Computed values

gaseous WF4, name: tungsten tetrafluoride | binary-encounter-Bethe (BEB) theory on G0W0 levels//ωB97X-D3(BJ) (remark: not checked against measurements) | total ionisation cross section σ_ion for 70 eV electrons 8.51 Å² | total ionisation cross section σ_ion for 100 eV electrons 9.01 Å² | total ionisation cross section σ_ion for 200 eV electrons 8.15 Å² | total ionisation cross section σ_ion for 500 eV electrons 5.35 Å² | total ionisation cross section σ_ion for 1000 eV electrons 3.40 Å²
dimolybdenum carbide in No. 60, Bi diffusing by the vacancy mechanism, substituting for Mo, with an Mo vacancy partner, cell setting a < c < b | PBEsol on r2SCAN geometries (remark: not checked against measurements; the host rearranges differently round the pair and the lone vacancy) | solute–vacancy binding energy (positive = attractive) 2.78 eV
complex of hydrogen with silicon-site nitrogen close to where HfO2 meets (001)-oriented Si, 1.8 Å inside the Si from interface 1, where its top (001) surface meets HfO2 | HSE06 (remark: one site in one model; a metastable level; the passivant doesn't stay bonded at the defect; includes a wider rearrangement of the stack; its depth differs with its charge; this method missed its lab check) | trap energy ET − EV for the -1/-2 transition, referenced to the Si valence band 0.29 eV
Si(100)-(2×1), with one Br on each dimer atom, one impact of a neutral 50 eV Ar atom, incident at 55° from the normal, on a line that passes 1.80 Å from Br 2.1 Å above the top and 1.84 Å from Br 2.1 Å above the top, slab at 0 K | r2SCAN molecular dynamics (remark: not checked against measurements; one trajectory, not a mean) | final kinetic energy of the scattered Ar atom 13.93 eV | fraction of incident energy retained by the reflected Ar 27.9 % | Ar reflection angle (from the surface normal) 58 degrees | total scattering angle of reflected Ar with respect to the incident beam direction 67 degrees
Ge–Ge bond cleavage by water in the Ge cluster model Ge(OH)F2-GeH3 in the aqueous phase, 3 additional explicit water molecules, pure water, associative mechanism | ωB97M-V/SMD//B3LYP-D4 (remark: this method missed its lab check; ωB97M-V's barriers for Ge and SiGe are far above those from measured etch rates) | gas-phase electronic energy component of the Gibbs free energy of activation at 25 °C 129.9 kJ mol⁻¹ | continuum solvation contribution to the Gibbs energy of activation at 25 °C 2.3 kJ mol⁻¹ | ΔZPVE term in ΔG‡ (25 °C) 1.1 kJ mol⁻¹ | thermal enthalpy term in the activation free energy at 25 °C -3.3 kJ mol⁻¹ | entropic barrier −TΔS‡ at 25 °C 50.0 kJ mol⁻¹
bare Cu2O(111), C atom (bonded to 3 H and C) of intact adsorbed acetic acid, coverage 0.81 per nm² | r2SCAN ΔSCF on r2SCAN+rVV10 geometries (remark: its lab check passed, but had no case like this; another termination may be more stable; the surface is metastable, as it has a lower form; includes a rearrangement of the slab; less sure, as electrons probably drifted into a level that the hole pulls down) | binding energy Eb of the carbon 1s level with respect to the vacuum level of the surface without adsorbates (calibrated to one measured line) 291.14 eV
amorphous Al2SiO5 network, reaction Al-O + HBr → Al-Br + H-O of one molecule with one Al-O bond, for one representative 1.75 Å Al–O bond, attacked Al coordinated by 4 O, leaving O by 3 Al, at 93° and 146° to the breaking bond | r2SCAN on r2SCAN+rVV10 geometries (remark: the same calculation in r2SCAN+rVV10 missed its lab check on reaction energies; a learned potential made the glass; other bonds change too; the search is unsure in glasses with a metal; the molecule splits at another bond first) | reaction energy relative to the gas-phase molecule and the pristine glass (negative = exothermic) 1.49 eV
wurtzite GaN in P63mc, In on Ga's site next to Mn on Ga's site, charge -1, spin 5/2, about Cs symmetry, nucleus: Ga with 4 N at 1.89 to 1.96 Å, 3.24 Å from the atom with the most spin, mean of 2 alike | r2SCAN on HSE06 geometries (remark: the isotropic part lacks core polarization; in a test radical the isotropic part was over 25% off the all-electron value) | A_iso(⁶⁹Ga) 12.6 MHz | ⁶⁹Ga anisotropic hyperfine parameter b (A∥ = a + 2b) 0.58 MHz